{"formula": "Ba2Bi2O2Se3", "sg": "C2/m", "xc": "HSE06", "calculated direct band gap [eV]": 1.93, "calculated band gap including spin-orbit coupling [eV]": 1.42, "calculated direct gap Eg,dir with spin-orbit coupling included [eV]": 1.42}
{"formula": "C11H14N4O9Zn", "sg": "P-1", "xc": "HSE06", "calculated direct band gap [eV]": 3.84, "calculated band gap including spin-orbit coupling [eV]": 3.84}
{"formula": "UMnLi2Se4", "sg": "P2/m", "xc": "HSE06", "calculated direct band gap [eV]": 1.78}
{"formula": "barium hydroxybromide", "sg": "Pnma", "xc": "HSE06", "calculated direct band gap [eV]": 5.75, "calculated band gap including spin-orbit coupling [eV]": 5.67}
{"formula": "NiNd2BaO5", "sg": "Immm", "xc": "HSE06", "remark": "4f levels left out", "calculated direct band gap [eV]": 3.74}
{"formula": "Tl2ZrS3", "sg": "P21/m", "xc": "GW (G0W0 from r2SCAN)", "calculated direct band gap [eV]": 1.70, "renormalisation factor Z at the valence-band maximum": 0.76, "quasiparticle weight at the conduction band minimum": 0.75, "calculated band gap including spin-orbit coupling [eV]": 1.69, "calculated direct gap Eg,dir with spin-orbit coupling included [eV]": 1.69}
{"formula": "EuRbGeS4", "sg": "P21", "xc": "HSE06", "calculated direct band gap [eV]": 0.88}
{"formula": "K2PS5", "sg": "P-1", "xc": "HSE06", "calculated direct band gap [eV]": 3.07, "calculated band gap including spin-orbit coupling [eV]": 3.07}
{"formula": "La3SbPN", "sg": "P21/m", "xc": "HSE06", "calculated direct band gap [eV]": 0.15, "calculated band gap including spin-orbit coupling [eV]": 0.07, "calculated direct gap Eg,dir with spin-orbit coupling included [eV]": 0.10}
{"formula": "ThNa2Rb2S4", "sg": "C2/m", "xc": "r2SCAN+rVV10", "calculated direct band gap [eV]": 3.08, "calculated band gap including spin-orbit coupling [eV]": 3.07}
{"formula": "V4CSe5", "sg": "C2/m", "xc": "HSE06", "calculated direct band gap [eV]": 0.39}
{"formula": "zinc-blende CdSe", "sg": "F-43m", "xc": "HSE06", "calculated direct band gap [eV]": 1.52, "calculated band gap including spin-orbit coupling [eV]": 1.39, "calculated direct gap Eg,dir with spin-orbit coupling included [eV]": 1.39, "observed": "band gap = 1.7 eV (zincblende, 300 K)"}
{"formula": "CoCuRbCl4", "sg": "P21/m", "xc": "HSE06", "calculated direct band gap [eV]": 3.34}
{"formula": "ordered In0.5Al0.5F3", "sg": "P-31c", "xc": "HSE06", "calculated direct band gap [eV]": 7.71, "calculated band gap including spin-orbit coupling [eV]": 7.57}
{"formula": "SrAg2S2", "sg": "P-3m1", "xc": "HSE06", "calculated direct band gap [eV]": 1.85, "calculated band gap including spin-orbit coupling [eV]": 1.84}
{"formula": "Cu2KH3P2O8F2", "sg": "C2/m", "xc": "HSE06", "calculated direct band gap [eV]": 4.29}